DFT results

| Formula | Space group | System | Theory | Result |
|---|---|---|---|---|
| tungsten disulfide | - | primary S recoil, 2H polytype, bonded to 3 W, 150-atom supercell at 0 K, r2SCAN+rVV10 lattice, recoil along [-0.11 -0.89 1 -0.55], 104° off a bond direction, passing 1.1 Å from the S atom 4.7 Å ahead | r2SCAN molecular dynamics | max. KE of any other atom (E_PKA = 17.2 eV) 3.6 eV |
| aluminum nitride | P63mc, No. 186 | primary Al recoil, wurtzite, coordinated by 4 N, 192-atom supercell at 0 K, recoil direction about 3° from [000-1] and 69° from the direction to a bonded neighbor, impact parameter 0.2 Å with the N atom 3.1 Å ahead | r2SCAN molecular dynamics | max. KE of any other atom (E_PKA = 97.2 eV) 49.0 eV; max. KE of any other atom (E_PKA = 106 eV) 54.5 eV |
| SiO2 | - | recoiling O atom, α-quartz structure, bonded to 2 Si, 180-atom cell at 0 K, kicked about 3° off the line of one of its bonds, towards that neighbour, 3° from pointing at a bonded neighbour, 71° from the c axis, on a line that passes 0.1 Å from the Si atom 1.6 Å ahead | r2SCAN molecular dynamics | max. KE of any other atom (E_PKA = 35.7 eV) 25.2 eV; max. KE of any other atom (E_PKA = 42.8 eV) 31.0 eV |